monoclinic As2Te5 (space group C2/m); HSE06+D3(BJ); density of states N(E) averaged over approximately E_F ± 0.4 eV 0.111 states/eV per atom
ZrS, (100) film, about 9 Å thick, with Se for the outermost S; HISS; density of states N(E) averaged over approximately E_F ± 0.2 eV 0.512 states/eV per atom
cubic protactinium arsenide (Pa3As4) (space group I-43d), neutral As vacancy defect, 28-site supercell, μ_As at the As-rich limit; GGA-PBEsol; ΔE_f 3.3 eV
SnZnHg2S4 (space group P-42m); HISS+SOC; volume per atom 25 Å3/atom
SC16 gallium arsenide, substitutional Se on the As site, substitution level 1/16; GGA-PBEsol; substitution energy 0.0 eV
L12 titanium trialuminide, substitutional Hf on the Ti site, substitution level 1/8; r2SCAN+D3(BJ)-ATM; density of states N(E) averaged over approximately E_F ± 0.4 eV 0.498 states/eV per atom
tetragonal TiPt6Sn intermetallic (space group P4/mmm), substitutional In on the Sn site, substitution level 1/4; MACE-MPA-0 (machine-learned potential); substitution energy -0.2 eV
Ta2Te2Se, neutral Se vacancy in a sheet, 30-atom cell, from the pure elements; GGA-PBEsol; ΔE_f 3.0 eV
RhPt3 (space group Pm-3m), Pd substituting for Pt, 16.7% Pd; r²SCAN; density of states N(E) averaged over approximately E_F ± 0.4 eV 1.537 states/eV per atom
orthorhombic niobium gallium carbide (Nb3GaC) (space group Cmcm), substitutional Hf on the Nb site (14-fold site), substitution level 1/18; r²SCAN; unit cell dimension a 3.297 Å; unit-cell parameter b 10.72 Å; cell parameter along the c axis 8.463 Å; mean dopant-site bond length (CN = 2) 2.216 Å; relative change in volume per atom 0.641 %
tetragonal gold silver germanide (Au5Ag4Ge) (space group P4/mmm), (101) slab, 8.6-Å-thick slab; r²SCAN; density of states N(E) averaged over approximately E_F ± 0.2 eV 0.312 states/eV per atom
LaIrCoO6 (space group P312), neutral H interstitial, 27-atom cell, from the pure elements; optB88-vdW (remark: doubtful: it includes the strain energy of another functional's geometry); ΔE_f -0.7 eV
Ga5Al2Sb7 (space group R3m), neutral Ga vacancy (site 4 of 5), 42-atom cell; HSE12 (remark: doubtful: a hybrid seldom loses a moment, so this one has probably kept a false state from its start); calculated maximum gap around the Fermi energy 0.261 eV; calculated energy gap between occupied and unoccupied states 0.000 eV; total magnetic moment per cell 0.000 Bohr magnetons; maximum local spin moment 0.000 Bohr magnetons
SrRhF6 (space group R-3m), neutral F interstitial, 24-atom cell; LDA; density of states N(E) averaged over approximately E_F ± 0.4 eV 0.457 states/eV per atom; spin polarization P close to the Fermi level -41.22 %; total magnetic moment per cell 1.952 Bohr magnetons; maximum local spin moment 0.624 Bohr magnetons
Al2GeSe (space group I-42d), (110) surface, 8.1 Å film; GGA-PBEsol; surface energy σ 0.7 J m⁻²
Zr4AuGa (space group P4/mcc); r²SCAN; density of states N(E) averaged over approximately E_F ± 0.4 eV 1.111 states/eV per atom